Calculated properties

At the rSCAN level, As_Ge in Ti₂SiGe (P-6m2) (25% As) (remark: doubtful: the average over energy may be far from the value at the Fermi level itself, and can even change the other way) shows a density of states N(E) averaged over approximately EF ± 0.4 eV of 0.515 states/eV per atom.